First-principles data

| formula | symmetry | theory | electron density-of-states effective mass [mₑ] | CB effective density of states at room temperature [cm⁻³] | separation between the lowest conduction band and the next one of the same spin [eV] | mh [mₑ] | hole DOS effective mass [mₑ] | effective density of states for holes at room temperature [cm⁻³] |
|---|---|---|---|---|---|---|---|---|
| V2O3 | P1 | r2SCAN+U | 16 | 1.6e+21 | 0.18 | 14 | 13 | 1.1e+21 |